Computed values

The reaction O-[C5H10F3Si]* + Ru(EtCp)2 → O-Ru(EtCp)* + [C5H10F3Si]EtCp (Ru(EtCp)2 = bis(ethylcyclopentadienyl)ruthenium) at a full inhibitor layer of (dimethylamino)dimethyl(3,3,3-trifluoropropyl)silane (bound by SiMe2(C2H4CF3)(NMe2) + H* → SiC5H10F3* + C2H7N; 2.1 per nm²), less one molecule per cell, on a-SiO2 with an OH site density of 4.1 sites/nm² (surface cell area 1.45 nm²) was studied in r²SCAN+rVV10 (remark: an unconfirmed saddle; one patch of a glass that a learned potential made; the slab has a lower form), where its Bader partial charge on the reacting O atom in the transition-state structure equals -1.57 e, its Bader partial charge on the reacting Si atom in the transition-state structure equals 2.91 e, its Bader partial charge on the reacting Ru atom in the transition-state structure equals 0.81 e and its Bader partial charge on the reacting C atom in the transition-state structure equals -0.60 e. Within r²SCAN+rVV10, the reaction Mo(CO)6 → Mo(CO)5* + CO on pristine amorphous HfO2 (surface cell area 1.19 nm²) (remark: one patch of a glass that a learned potential made) is found to have a Bader partial charge on the reacting O atom in the transition-state structure of -1.27 e, a Bader partial charge on the reacting Mo atom in the transition-state structure of 1.50 e and a Bader partial charge on the reacting C atom in the transition-state structure of 1.14 e.